First-principles data

Task: estimate the DD-PBE0 on HSE06 geometries result for a Se-for-N substitution in wurtzite AlN (charge 0, spin 1/2, about Cs symmetry, nucleus: Al with 4 N at 1.90 to 1.92 Å and 1 Al at 2.64 Å, 2.64 Å from the atom with the most spin, mean of 2 alike).
Answer: ²⁷Al CQ 2.24 MHz and Voronoi spin population of the atom 0.112 electrons

Task: estimate the r²SCAN on HSE06 geometries result for a N-for-O substitution complexed with a Mg-for-Al substitution in corundum (Al2O3) (charge +3, spin 1/2, about C1 symmetry, nucleus: Al with 5 O at 1.73 to 1.92 Å, 2.34 Å from the atom with the most spin).
Answer: ²⁷Al CQ -5.15 MHz and Voronoi spin population of the atom 0.009 electrons